Calculations on CH2CHCCH* → CHCHCCH* + H* on the Ni/Si-terminated NiSi(010) surface (lattice parameters b < a < c) with r²SCAN+rVV10//rev-vdW-DF2 (remark: the same calculation in rev-vdW-DF2 missed its lab check) yield a barrier height from the adsorbed reactant to the transition state of 1.01 eV and a saddle-point energy with respect to the gaseous reactant of -2.91 eV.
Calculations on the reaction (CH3)3CN* → CH3C(CH2)(CH3)N* + H* on Si-terminated tetragonal WSi2(112) with harmonic transition-state theory on RPBE//rev-vdW-DF2 yield a log10 of the forward rate constant in s⁻¹ at 200 °C of -3.1, a log10 of the forward rate constant in s⁻¹ at 300 °C of -0.3, a log10 of the forward rate constant in s⁻¹ at 400 °C of 1.7 and a 300 °C reverse rate constant per site at unit coverages, log10(k/s⁻¹) of -5.1.
With r²SCAN+rVV10, we obtain for the reaction [C6H5N]H* + Ta(NtBu)(NMe2)3 → [C6H5N]Ta(NtBu)(NMe2)2* + HNMe2 (Ta(NtBu)(NMe2)3 = (tert-butylimido)tris(dimethylamido)tantalum) at a full inhibitor layer of aniline (bound by aniline → C6H6N* + ½ H2; 2.0 per nm²) on bare W(110) (1.48 nm² cell) a shorter reacting H–N bond distance at the saddle point of 1.19 Å, a longer active H-N distance in the transition state of 1.41 Å, a shorter reacting Ta–N bond distance at the saddle point of 2.26 Å and a longer active Ta-N distance in the transition state of 2.36 Å.
With r²SCAN-D4//ωB97X-D3(BJ), we obtain for the gas-phase dissociative ionization e⁻ + nPrSH → nPr⁺ (rearranged) + SH + 2 e⁻ (parent molecule: 1-propanethiol) (remark: not checked against measurements) a 0 K thermochemical limit for the reaction of 10.15 eV.
Calculations on the fluorine–aluminum complex (FO–AlSi) in α-quartz SiO2 [P3221, trigonal] (charge +1, spin 1/2, about C1 symmetry, nucleus: O with 1 Si at 1.63 Å and 1 Al at 1.70 Å, 2.62 Å from the atom with the most spin) with r²SCAN on HSE06 geometries (remark: HSE06, which gave the structure, may spread the hole too far) yield a quadrupolar coupling constant χ of oxygen-17 of 5.11 MHz and a Voronoi spin population of the atom of 0.276 electrons.
With r²SCAN+rVV10, we obtain for t-Hf0.5Zr0.5O2:Mg (P42/nmc) with 6.25% Mg on the cation sublattice and 3.12% charge-compensating V_O on the O sublattice (epitaxial constraint: polar phase (001), biaxial strain -2%, orientation of lowest energy for this phase, 1 SQS, Hf15Zr15Mg2O62) (remark: the tetragonal cell is distorted, and is tetragonal only on average) a cell volume normalised by the number of cation sites of 32.71 Å3 and a mean biaxial stress (tension positive) of -4.0 GPa.
With PBEsol, we obtain for Al–vacancy pair on the Ni sublattice in Al3Ni [Pnma, orthorhombic] (remark: the same calculation in r2SCAN missed its lab check on diffusion in compounds; a lower path may exist) a migration energy along a of 2.84 eV, a diffusion activation energy Q along the a axis, defect formation plus migration, stoichiometric composition at 300 °C of 5.41 eV, a migration barrier along b of 2.21 eV, an activation energy for diffusion along b (formation + migration), stoichiometric crystal at 300 °C of 4.78 eV, a migration barrier along c of 2.84 eV and a c-axis diffusion activation energy Q, E_f + Em, stoichiometric composition at 300 °C of 5.41 eV.
Calculations on a substrate-free ZrO2 film 3 cation layers thick, cut parallel to the (001) plane of the monoclinic P21/c crystal (unpassivated) with r²SCAN+rVV10 (remark: not checked against measurements; it may have no barrier to the lower form; only metastable) yield an average bond length of 2-fold coordinated O at the surface with the lower vacuum level of 1.99 Å, an avg. O Bader charge (bound to 2 cations, lower-E_vac face) of -1.23 e, an average bond length of 3-fold coordinated O at the surface with the lower vacuum level of 2.15 Å, an avg. O Bader charge (bound to 3 cations, lower-E_vac face) of -1.35 e, an average bond length of 4-fold coordinated O at the surface with the lower vacuum level of 2.23 Å and an avg. O Bader charge (bound to 4 cations, lower-E_vac face) of -1.37 e.
With r²SCAN+rVV10, we obtain for the band of the wag of SiH2 bonded to two Si (one mode per cell) at the reacting site before the step Si2H5* → SiH* + SiH4(g) (at two bonded surface atoms (Si-Si2H5 and Si-H)) on Si(110) with adsorbed H covering the rest of the surface (1.3 nm² supercell) a band position (harmonic approximation) of 696 cm^-1 and a harmonic frequency with H replaced by D of 535 cm^-1.
With r2SCAN, we obtain for a Zn atom (bonded to 4 O; 3.95 Å from the defect) at an O vacancy holding one H (charge +1; as H on metal; the missing O was bonded to 1 In, 1 Ga and 1 Zn; nearest metals Zn at 2.0 Å, Ga at 2.0 Å, In at 2.5 Å, Ga at 2.7 Å and Ga at 3.1 Å) in amorphous InGaZnO4 (remark: not checked against measurements; a learned potential made the glass; without the cell's charged background, about 0.2 eV higher per unit of positive charge; with the core hole its sign may differ) an initial-state Zn 1s core-level binding energy shift relative to the Zn average in the defect-free film of 0.08 eV and an initial-state Zn 1s core-level binding energy shift relative to the same atom in the defect-free structure of 0.07 eV.
With r²SCAN-D4//ωB97X-D3(BJ), we obtain for electron-induced dipolar dissociation (DD) of an isolated Ru(CO) molecule into [CO]⁺ and Ru⁻ (remark: not checked against measurements; an atom's spin-orbit lowering may be too small) a 0 K thermochemical limit for the reaction of 15.42 eV.
With ωB97M-V/SMD//B3LYP-D4, we obtain for the Si–H bond-breaking reaction of SiH(GeH3)F–H, a cluster model for SiGe, with OH⁻(aq) (microsolvated by 3 extra waters, 1 mol/L etchant, associative route) (remark: this method missed its lab check; no saddle was found, so a constrained structure stands in for it) a Gibbs energy at 25 °C of the second transition state, where the silicon–hydrogen bond breaks, referenced to infinitely separated reactants of 29.0 kJ mol⁻¹.
Calculations on a Mo atom (in ClMoO2; bonded to 2 O and Cl, and to Al of the surface) of the adsorbed product of the step MoO2Cl2 → MoO2Cl* + Cl* on bare (111)-oriented aluminum surface (surface coverage 0.91 nm⁻²) with r²SCAN on r²SCAN+rVV10 geometries (remark: not fully relaxed in its magnetic state; the product may have lower forms) yield a Bader charge on Mo in the ground state of 0.77 e, a final-state Bader charge of Mo, including the core-hole charge of 0.46 e and a change in adsorbate Bader electron population from the ground state to the core-hole state (overestimates electron transfer) of 1.09.
With ωB97M-V//ωB97X-D3(BJ), we obtain for the gas-phase dissociative electron attachment e⁻ + SiF3(OSiH3) → SiF2(OSiH3) + F⁻ (remark: not checked against measurements) a 0 K thermochemical limit for the reaction of 3.73 eV.
With r2SCAN, we obtain for oxygen interstitial in a-Ga2O3 (site where the 0 charge state forms a peroxide anion, each O coordinated to two Ga, at 1.88 and 2.15 Å for one O and 1.98 and 2.08 Å for the other) (remark: a learned potential made the glass; not checked against measurements, and a related check on crystals missed; a single hole may be bound too weakly; one site in one model) an effective correlation energy U of -0.05 eV.
Calculations on Ga–N bond cleavage in Ga(OH)2(H2O)-NHGa(OH)2(H2O) (a cluster model of GaN) by H2SO4 in aqueous solution (reactants plus 3 explicit H2O, preformed etchant complex conc. 1 M, incoming group attaches to the metal first) with ωB97M-V/C-PCM//B3LYP-D4 (remark: this method missed its lab check; the vibrations don't confirm a saddle; includes the metal's uptake of water; the metal may hold too few waters; forms with a further bridge, which can be much lower, were left out) yield a first transition-state free energy with respect to infinitely separated reactants (gallium–oxygen bond formation and hydrogen transfer, 25 °C) of -39.5 kJ mol⁻¹.
With LAK on r²SCAN geometries, we obtain for InGaZnO4 (R3m) with Si on 6.25% of the Ga sites (7.7×10²⁰ cm⁻³) (crystal with Ga and Zn in separate layers, periodic array of neutral dopants, at the undoped r2SCAN lattice, no spin-orbit coupling) (remark: not checked against measurements) an rms electron–defect scattering matrix element of the dopant multiplied by supercell volume Ω, for q = 0.60 Å⁻¹ at 1.09 eV from the conduction band edge of 8 eV Å³.
Calculations on wurtzite GaN containing 16.7 at.% yttrium relative to total cations ((0001) film under +1% biaxial strain, one quasirandom Ga40Y8N48 supercell, lowest of the unconstrained polarization-reversal paths found, 48 f.u. reversed) with HSE06 on r²SCAN+rVV10 geometries (remark: not checked against measurements) yield a polarization switching barrier of 80.9 meV per formula unit.
Calculations on boron hopping between interstitial positions in GaP (path: the lowest for long-range travel, charge +1) with PBEsol (remark: not checked against measurements) yield a diffusion barrier of 0.64 eV, a migration volume ΔVm = ∂Em/∂P of -3.9 Å3, a strain derivative of the migration barrier for biaxial strain in the (001) plane (tensile positive), minimum over orientations of -7 meV/%, a dE_m/dε for in-plane biaxial strain, (001) plane (ε > 0 in tension, max. over orientations) of 83 meV/%, a min. dE_m/dε over orientations (uniaxial stress ∥ [110], tensile ε > 0) of -4 meV/% and a (∂Em/∂ε)_max over orientations, uniaxial stress along [110], tension positive of 62 meV/%.
Calculations on a regular Ga-O bond near the interface of amorphous HfO2 on amorphous InGaZnO4 (1.4 Å into the amorphous InGaZnO4 from interface 1, total charge 0, reaction: among the atoms of Ga-O + H2, a step that breaks Ga-H, Ga-H and O-H and forms Ga-H, Ga-H and O-H) with HSE06 (remark: one path at one site in one model; a more direct path may be much lower; not checked against measurements) yield a forward reaction barrier of 0.91 eV and an Ea,rev of 1.32 eV.
Calculations on the gas-phase reaction RuCp(dmpd) → Ru(dmpd) + Cp (dmpd: 2,4-dimethylpentadienyl) with PBE0-D3(BJ) (remark: not checked against measurements) yield a bond dissociation enthalpy (BDE) at 298 K of 515.9 kJ mol⁻¹ and a reaction entropy change at 298 K, 1 bar of 227 J/(mol K).
With r²SCAN-D4//PBE0-D3(BJ), we obtain for the gas-phase reaction BCl2(NEtMe) → BCl2(NHMe) + C2H4 (remark: not checked against measurements) a one-step enthalpic barrier at 298 K of 318.2 kJ mol⁻¹.
With rev-vdW-DF2, we obtain for tricarbonyl(1,3-cyclohexadiene)ruthenium adsorbed on Mo(110), with half a layer of O in threefold hollows (2×1) (coverage 0.89 per nm², reacted: split into RuC8H8O2 (on Mo and O) and CO (on Mo), 3 Ru-C bonds opened) (remark: not checked against measurements; other products may be lower) an adsorption energy of the reacted state relative to the gas-phase molecule (negative if exothermic) of -1.64 eV.
With r²SCAN+rVV10, we obtain for the reaction Sb (second layer) + Ge (top layer) → Sb (top layer) + Ge (second layer) (direct exchange between the top two layers; the two bonded atoms swap places directly, with no adatom or vacancy to help) on clean germanium (001) surface with a 2×1 reconstruction (surface cell area 2.56 nm²) (remark: a bare dimer is flat rather than buckled in some state; the reference surface relaxed to a lower form) a zero-point vibrational energy correction to the barrier height of -0.02 eV and a zero-point vibrational energy (ZPVE) correction to the reaction energy of 0.01 eV.